Computed values

We ran r2SCAN on tetragonal Mg2ZnN2 (magnesium zinc nitride) [I4/mmm] (-1% axial strain in the [100] direction) and found that its lattice thermal conductivity (κ_xx + κ_yy + κ_zz)/3 at 300 K is 18.27 W/m·K, its in-plane (⊥ c) lattice thermal conductivity at 300 K is 17.05 W/m·K, its c-axis lattice thermal conductivity at 300 K is 20.71 W/m·K and its direction-averaged lattice contribution to the thermal conductivity at 300 K with every element isotopically pure is 19.60 W/m·K. We ran PET-OMAD-S+D3(BJ) (machine-learned potential) on orthorhombic HgZn2S3 (mercury zinc sulfide) [Imm2] and found that its lattice thermal conductivity (κ_xx + κ_yy + κ_zz)/3 at 300 K is 4.455 W/m·K and its direction-averaged lattice contribution to the thermal conductivity at 300 K with every element isotopically pure is 4.547 W/m·K. When rhombohedral Zn2SSe [R3m] is calculated with PET-MAD-S 1.6 (machine-learned potential), the lattice thermal conductivity (κ_xx + κ_yy + κ_zz)/3 at 300 K is 18.64 W/m·K, the in-plane (⊥ c) lattice thermal conductivity at 300 K is 18.51 W/m·K, the c-axis lattice thermal conductivity at 300 K is 18.90 W/m·K and the direction-averaged lattice contribution to the thermal conductivity at 300 K with every element isotopically pure is 19.59 W/m·K. When Ga2SiS [I-42d] is calculated with r2SCAN (remark: doubtful: two programs disagree under PBEsol), the lattice thermal conductivity (κ_xx + κ_yy + κ_zz)/3 at 300 K is 13.46 W/m·K, the in-plane (⊥ c) lattice thermal conductivity at 300 K is 13.51 W/m·K, the c-axis lattice thermal conductivity at 300 K is 13.35 W/m·K and the direction-averaged lattice contribution to the thermal conductivity at 300 K with every element isotopically pure is 13.67 W/m·K. In the lab, unstrained AlN (hexagonal, P63mc) shows a thermal conductivity of 285 W/(m K). In the lab, unstrained AlN (wurtzite, P63mc) shows a thermal conductivity of 260 W/(m K) and a thermal conductivity of 180 W/(m K) (ceramic). When zinc-blende aluminum nitride (-1.5% axial strain in the [111] direction) is calculated with PET-OMat-S (machine-learned potential), the lattice thermal conductivity (κ_xx + κ_yy + κ_zz)/3 at 300 K is 288.3 W/m·K, the in-plane (⊥ c) lattice thermal conductivity at 300 K is 283.1 W/m·K, the c-axis lattice thermal conductivity at 300 K is 298.7 W/m·K and the direction-averaged lattice contribution to the thermal conductivity at 300 K with every element isotopically pure is 288.8 W/m·K. When orthorhombic indium tantalate [Pnc2] is calculated with PET-MAD-S 1.6 (machine-learned potential), the lattice thermal conductivity (κ_xx + κ_yy + κ_zz)/3 at 300 K is 11.04 W/m·K and the direction-averaged lattice contribution to the thermal conductivity at 300 K with every element isotopically pure is 11.04 W/m·K. We ran r2SCAN on trigonal Ba3ZrSn2O9 (barium zirconium tin oxide) [P-3m1] (remark: doubtful: two programs disagree under PBEsol) and found that its lattice thermal conductivity (κ_xx + κ_yy + κ_zz)/3 at 300 K is 7.721 W/m·K, its in-plane (⊥ c) lattice thermal conductivity at 300 K is 7.726 W/m·K, its c-axis lattice thermal conductivity at 300 K is 7.712 W/m·K and its direction-averaged lattice contribution to the thermal conductivity at 300 K with every element isotopically pure is 7.794 W/m·K. We ran PET-OMat-S (machine-learned potential) on trigonal Al3P2As [P3m1] (pressurized to 1 GPa) and found that its lattice thermal conductivity (κ_xx + κ_yy + κ_zz)/3 at 300 K is 47.48 W/m·K, its in-plane (⊥ c) lattice thermal conductivity at 300 K is 54.42 W/m·K, its c-axis lattice thermal conductivity at 300 K is 33.58 W/m·K and its direction-averaged lattice contribution to the thermal conductivity at 300 K with every element isotopically pure is 47.48 W/m·K.